First-principles data

crystal, space group, system, functional, remark, result
the gas-phase silylation NbCl5 + SiH2Cl2 → Nb(SiHCl2)Cl4 + HCl, -, -, PW6B95-D3(BJ)//ωB97X-D3(BJ), not checked against measurements, activation enthalpy at 298 K relative to the separated reactants on the singlet surface 110.3 kJ/mol
reaction CCHC* → CHC* + C* on Si-terminated HfSi(210) (axes b < c < a), -, -, harmonic transition-state theory on r²SCAN+rVV10//rev-vdW-DF2, the same calculation in rev-vdW-DF2 missed its lab check on barriers, lg(k_fwd/s⁻¹) at 200 °C -8.4; lg(k_fwd/s⁻¹) at 300 °C -4.6; lg(k_fwd/s⁻¹) at 400 °C -1.9
wurtzite-structure AlN containing 4.17 at.% zinc and 4.17 at.% tin relative to total cations, -, "zero stress, one Al₄₄Zn₂Sn₂N₄₈ special quasirandom structure (SQS), single-domain", HSE06 hybrid DFT, not checked against measurements, "e33 piezoelectric coefficient 1.51 C m⁻²; e31 piezoelectric coefficient -0.60 C m⁻²; e15 piezoelectric coefficient -0.34 C m⁻²; effective piezoelectric stress coefficient e31,f of a clamped film -1.04 C m⁻²"
polar dissociation of an isolated SiCl₃ molecule to SiCl₂⁺ and Cl⁻ by electron impact, -, -, CCSD(T)//ωB97X-D3(BJ), not checked against measurements, thermodynamic threshold (T = 0 K) 8.87 eV
gas-phase ligand-exchange reaction WCl₆ + BH₃ → WHCl₅ + BH₂Cl, -, -, ωB97X-D3(BJ), -, entropy of reaction at 298 K and 1 bar 46.9 J/(mol K); zero-point energy correction to the reaction enthalpy 6.6 kJ/mol
the gas-phase reaction PH2(OiPr) → PH2 + OiPr, -, -, a collision-limit estimate on r²SCAN-D4//PBE0-D3(BJ), not checked against measurements, log10 of the upper-bound first-order rate constant (s⁻¹) in the high-pressure limit at 200 °C -15.1; log10 of the upper-bound first-order rate constant (s⁻¹) in the high-pressure limit at 300 °C -9.2; log10 of the upper-bound first-order rate constant (s⁻¹) in the high-pressure limit at 400 °C -5.1
clean C54-TiSi₂(001), -, "acetylacetone (enol) adsorbed, 1.57 nm² periodic slab model", transition-state theory on rev-vdW-DF2//r²SCAN+rVV10, not checked against measurements; the slab has a lower form, "Arrhenius E_a for molecular desorption at 250 °C 2.22 eV; lg(k_des/s⁻¹), molecular desorption, T = 150 °C -7.6; lg(k_des/s⁻¹), molecular desorption, T = 250 °C -2.5; lg(k_des/s⁻¹), molecular desorption, T = 350 °C 0.9; lg(k_des/s⁻¹), molecular desorption, T = 450 °C 3.3"
amorphous SiO₂ with 4.1×10¹⁴ OH/cm², -, "reaction Ru(C6H6)(chd) → Ru(C6H6)* + chd (Ru(C6H6)(chd) = (benzene)(1,3-cyclohexadiene)ruthenium) at a full inhibitor layer of acetic acid (bound by AcOH + OH* → C2H3O2* + H2O; 3.4 per nm²), 1.45 nm² periodic slab model", HSE06-D3(BJ)//r²SCAN+rVV10, not checked against measurements; one patch of a glass that a learned potential made; the separated products may be too high; the slab has a lower form, "overall reaction energy, separated reactants to separated products 2.83 eV"
Gd in place of Hf at the 180° domain wall on (010) in polar orthorhombic (Pca21) HfO2, -, "with the tetragonal pattern reversed and the polar layers in register, which is locally Pbca, charge -1, defect at (0, 0, 0) of the non-polar parent's cell, one defect per 53 Å² of wall, wall moving with oxygen staying in its cation tetrahedron", r²SCAN on r²SCAN+rVV10 geometries, "not checked against measurements; uncorrected for its images' field, which can attract the wall", "domain-wall step barrier through the defect, easier direction 1.927 eV; energy barrier for the domain wall to step through the defect in the harder direction 1.975 eV; E_a for domain-wall motion past the defect (overall, easy direction) 2.249 eV; overall migration barrier of the domain wall past the defect in the harder direction 2.297 eV"
adlayer of acac on Ni-terminated δ-Ni2Si(100) (axes b < a < c), -, "1.57 nm² cell, acac: acetylacetonate", r²SCAN+rVV10//rev-vdW-DF2, not checked against measurements; lies above a mixture of thinner and denser layers in rev-vdW-DF2, "coverage-dependent average formation energy per adsorbate, θ = 2.5 nm⁻², relative to CH₄, H₂O and H₂ in the gas phase 4.74 eV"
the reaction SiH3I* → SiH2I* + H* on Si-terminated Mo3Si(110), -, -, harmonic transition-state theory on RPBE//rev-vdW-DF2, it probably has a faster way to split, lg(k_fwd/s⁻¹) at 200 °C 8.9; lg(k_fwd/s⁻¹) at 300 °C 9.8; lg(k_fwd/s⁻¹) at 400 °C 10.4; log10 of the reactive sticking coefficient at 300 °C -0.1
beta-silicon nitride, -, "P_{N} center, charge 0, on the N site with 3 Si at 1.73 to 1.74 Å, atom: N with 3 Si at 1.75 Å, 4.8 Å from the defect", r²SCAN ΔSCF, such values missed their lab check, nitrogen 1s core-electron binding energy minus its value at the same site in the defect-free lattice 0.18 eV; N 1s core-level shift with respect to the site-averaged pristine bulk value 0.29 eV; initial-state contribution to the N 1s core-level shift relative to the same site in the perfect crystal 0.27 eV; final-state term of the N 1s CLS (referenced to the equivalent site in the defect-free bulk) -0.09 eV
amorphous In-Ga-Zn oxide (In:Ga:Zn = 10:1:1), -, "O atom (bonded to 4 In; 2.93 Å from the defect) at an O vacancy holding one H (charge +1; as H on metal; the missing O was bonded to 3 In; nearest metals In at 1.9 Å, In at 2.2 Å, In at 2.8 Å, In at 3.3 Å and In at 3.6 Å)", r2SCAN meta-GGA, such values missed their lab check; a learned potential made the glass, electric quadrupole coupling constant C_Q of the O-17 nucleus 3.23 MHz; η (EFG) 0.26
low-density amorphous structure of InGaZnO₄ at 5.53 grams per cubic centimetre, -, "Zn atom (bonded to 4 O; 3.35 Å from the defect) at an O vacancy holding two H (charge +2; as one H on metal and a hydroxyl; the missing O was bonded to 1 In and 2 Ga; nearest metals Ga at 1.7 Å, In at 2.2 Å, Ga at 2.5 Å, Zn at 3.0 Å and Ga at 3.5 Å)", HSE06 on r²SCAN geometries, such values missed their lab check; a learned potential made the glass, ⁶⁷Zn C_Q -11.9 MHz
"a-SiCN:H (21 at.% H, Si₄₆N₃₂C₂₆H₂₈)", -, one H2O molecule, transition-state theory on PBE0-D3(BJ) on r²SCAN+rVV10 geometries, "not checked against measurements; the glass is a bond-switching model; for the intact gas, which may also react with the glass; may be too low, as a cell with no path isn't counted; uncertain by an order of magnitude or more; a real film may be far more permeable; in some cells a lower path may be missing", "log10 permeability in mol/(m s Pa) at 200 °C (dilute-gas limit, median of 4 cells) -25.8; log10 permeability in mol/(m s Pa) at 400 °C (dilute-gas limit, median of 4 cells) -22.7"
SiOC(CH₃)(CHC(CH₃)(O))_ad → acac_ad + Si_ad on ruthenium (101̄5), -, acac: acetylacetonate, rev-vdW-DF2, not checked against measurements, "reaction energy E_rxn, non-interacting separate adsorbates -0.20 eV"
"Si(100)-(2×1), with one H on each dimer atom", -, "etch step (*Si)SiF3 → *SiF + SiF2(g) (SiF2 leaving; once the site has reacted with 2 HF), 1.18 nm² cell", ωB97M-V//r²SCAN+rVV10 with a CCSD(T) cluster correction, r2SCAN+rVV10 missed its lab check on desorption, ΔE_rxn (to separated products) 2.10 eV; reaction energy of the product desorption step 0.34 eV
wurtzite aluminum nitride, -, "Hg_{Al} center, ground-state configuration in each charge state", DD-r²SCAN, not checked against measurements, "relaxation volume in charge state -1 with the Fermi level at the valence band maximum 11.6 Å^3; Ω_rel for q = -1 with E_F at the conduction-band minimum 4.6 Å^3; slope of defect formation energy vs. (001) biaxial tensile strain, charge state -1, Fermi level at VBM -316 meV/%; formation energy change per unit tensile strain under [100] uniaxial stress, q = -1, E_F at the valence band maximum -113 meV/%"
a-In–Ga–Zn–O with cation ratio In:Ga:Zn = 2:1:1, -, hydroxyl's O at interstitial H (charge +1), HSE06 ΔSCF on r²SCAN geometries, "a learned potential made the glass; without the cell's charged background, about 0.2 eV higher per unit of positive charge; some sites aren't minima in HSE06; some sites include a lasting rearrangement of the glass", "site-averaged O 1s CLS (27 sites, site BE minus mean O BE in the defect-free film) 1.64 eV; O 1s core-level binding energy shift relative to the O average in the defect-free film (minimum over 27 sites) 0.96 eV; O 1s core-level binding energy shift relative to the O average in the defect-free film (maximum over 27 sites) 2.37 eV; O 1s core-level shift (CLS) from the mean O 1s binding energy of the defect-free film, averaged over the 6 sites with 2 In and 1 Zn nearest neighbours 1.54 eV; O 1s core-level shift (CLS) averaged over the 7 sites with 3 In as bonded neighbours and referenced to the mean O binding energy in the defect-free film 1.87 eV; O 1s ⟨ΔE_b⟩ over the 4 sites with bonds to 1 In, 1 Ga and 1 Zn (zero at the mean O binding energy of the film without defects) 1.49 eV"
amorphous HfO₂ with 6.7×10¹⁴ OH/cm², -, "reaction O-H* + HfI4 → O-HfI3* + HI at a full inhibitor layer of bis(dimethylamino)dimethylsilane (bound by SiMe2(NMe2)2 + H* → SiC4H12N* + C2H7N; 1.7 per nm²), 1.19 nm² periodic slab model", HSE06-D3(BJ)//r²SCAN+rVV10, not checked against measurements; one patch of a glass that a learned potential made; other bonds change too, ΔE_rxn (separated reactants → adsorbed products) -3.27 eV
"2×1-reconstructed Si₀.₅Ge₀.₅(100) surface, one F per dimer atom", -, "etch step F2(g) → F (on a further Ge) + F (on its neighbour Si and the site's own Ge), with the surface's Si-Ge (the named bond) parted (the first reaction of F2 near the Ge-Si back bond of (*Si)2(*SiF)GeF), at a site where one Si atom starts bonded to Si at 2.35, Ge at 2.39, Ge at 2.40, Ge at 2.40 Å, 1.22 nm² cell", r²SCAN+rVV10, this method missed its lab check on barriers; another bond may react more easily; one random arrangement of the alloy, activation energy from the adsorbed state 0.05 eV; transition-state energy vs. reactants at infinite separation -0.22 eV; activation energy of the reverse reaction 4.84 eV; overall activation barrier (maximum energy increase from any state to a subsequent one) 0.05 eV
alpha-SnO, P4/nmm, interstitial Ta, r²SCAN+rVV10, this charge state isn't settled, "nearest-neighbour Ta–O distance, charge state +1 1.97 Å"
"loss of one H atom from adsorbed AlH₂I to the surface, forming AlHI* and H*, on Al-terminated CuAl₂(001) (θ phase)", -, -, r²SCAN+rVV10//rev-vdW-DF2, the same calculation in rev-vdW-DF2 missed its lab check, activation energy from the adsorbed reactant 0.54 eV; TS energy vs. gas-phase reactant -1.59 eV
gas-phase reaction BMe2(OCH2CF3) → BMe2 + OCH2CF3, -, -, PBE0-D3(BJ), not checked against measurements, bond dissociation enthalpy at 298 K 551.0 kJ/mol; reaction entropy at 298 K and 1 bar 196 J/(mol K)
GaN (gallium(III) nitride), P6₃mc, "B4 phase, fixed isotropic pressure 4 GPa, shear plane (0001), shear direction [11̄00], all other stresses relaxed, hydrostatic state as the reference for stress and strain", r2SCAN meta-GGA, -, interatomic distance of the most elongated Ga-N neighbor pair at 35% applied shear strain 2.105 Å
amorphous Al₂O₃ with 7.2×10¹⁴ OH/cm², -, "reaction OH* + iPrOH → OiPr* + H2O (iPrOH = isopropanol), surface cell area 1.11 nm², p = 10 Pa", transition-state theory on optB88-vdW//r²SCAN+rVV10, not checked against measurements; one patch of a glass that a learned potential made; the slab has a lower form, "Arrhenius activation energy for desorption of the gaseous product at 250 °C 0.50 eV; lg(k_des/s⁻¹) for gaseous product desorption, T = 250 °C 11.3"
a-In–Ga–Zn–O with cation ratio In:Ga:Zn = 1:3:2, -, "O atom (bonded to 2 In and 1 Ga; 3.69 Å from the defect) at an O vacancy (charge 0; the missing O was bonded to 2 Ga and 1 Zn; nearest metals Ga at 1.6 Å, Ga at 1.7 Å, Zn at 1.8 Å, Ga at 3.7 Å and Zn at 3.9 Å)", r2SCAN meta-GGA, such values missed their lab check; a learned potential made the glass, electric quadrupole coupling constant C_Q of the O-17 nucleus -4.06 MHz; η (EFG) 0.33
bare Mo(110) versus amorphous SiO2 with 4.1 OH per nm², -, "initial uptake of GaCl3 after the inhibitor aniline (100 Pa; a full layer wherever it stays), precursor at 10 Pa", transition-state theory on rev-vdW-DF2//r²SCAN+rVV10 (no better than guessing on published processes), "this method missed its lab check on sticking probabilities; first steps on ideal surfaces, not a film's selectivity; one patch of a glass that a learned potential made; the limits are for a further step that takes 1 s or no time; the slab has a lower form; this approach missed its lab check on selectivity; uptake on Mo(110) is rough", "lower bound on log10 of the ratio of uptake rates, Mo(110) to SiO₂, at 150 °C -6.1; lower bound on log10 of the ratio of uptake rates, Mo(110) to SiO₂, at 250 °C -7.5; lower bound on log10 of the ratio of uptake rates, Mo(110) to SiO₂, at 350 °C -8.1; upper limit of the log10 uptake-rate ratio Mo(110)/SiO₂ at 150 °C 1.0; upper limit of the log10 uptake-rate ratio Mo(110)/SiO₂ at 250 °C 1.5; upper limit of the log10 uptake-rate ratio Mo(110)/SiO₂ at 350 °C 2.0"
CH₃N(C)CH₂CH₂N(ads) on NiAl(110) with Al/Ni termination, -, -, rev-vdW-DF2, this method missed its lab check, "E_form (ref. CH₄(g), NH₃(g), H₂(g)) 4.45 eV"
gas-phase dissociation GeH3(NMe2)⁺ → GeH3 + NMe2⁺, -, -, ωB97M-V//ωB97X-D3(BJ), "not checked against measurements; a ground state's spin is unsure; the ion is taken intact, though it has a lower isomer", ΔE_diss(0 K) 4.08 eV
V_O + F near the HfO₂/Si(001) interface, -, "0.3 Å into the amorphous HfO2 from interface 1, the upper (001) face of Si against HfO2", HSE06 hybrid DFT, one site in one model; a metastable level; this method missed its lab check, (0/-1) charge transition level above the Si VBM 0.76 eV
the gas-phase abstraction Ir(EtCp)(cod) + OH → Ir(cyclo[C(CHCH3)CHCHCHCH])(cod) + H2O, -, "cod: 1,5-cyclooctadiene", transition-state theory with Eckart tunneling on ωB97M-V//ωB97X-D3(BJ), "not checked against measurements; overstated, as the saddle lies below the reactants", log10 of the per-collision reaction probability at 100 °C in the high-pressure limit -2.3; log10 of the per-collision reaction probability at 200 °C in the high-pressure limit -2.7; log10 of the per-collision reaction probability at 300 °C in the high-pressure limit -2.9; log10 of the per-collision reaction probability at 400 °C in the high-pressure limit -3.1